crystal  space group  system  theory  result
CuIr2O6  P321  (02-21) surface  DFT-r2SCAN  surface energy 1.56 J/m²
Mn3Fe9Co(12-2)  P1  -  DFT-r2SCAN  surface energy 2.20 J/m²
Mn5As4  Cmc21  -  DFT-r2SCAN  largest atomic moment 3.99 μB; magnetisation 0.28 T; size of the spin polarisation at Fermi level 7 %; lead of parallel spins over the best other order -107 meV per magnetic atom
BiSc7Cr8Te8O48  P-1  -  r2SCAN+U  shear modulus 91 GPa; Young's modulus 233 GPa
HgZn15Al16O16N16  Cm  -  r2SCANh  calculated band gap with spin-orbit coupling 3.10 eV; density 4.90 g/cm³; energy above competing phases 41 meV/atom
Ti3FeAs2  P-4m2  -  DFT-r2SCAN  formation energy -0.81 eV per atom
L12 Fe3Ni  -  -  DFT-r2SCAN  largest atomic moment 2.94 μB; magnetisation 2.29 T; size of the spin polarisation at Fermi level 74 %; lead of parallel spins over the best other order 110 meV per magnetic atom
Hf3CdC2  P63/mmc  -  DFT-r2SCAN  shear modulus 95 GPa; Young's modulus 236 GPa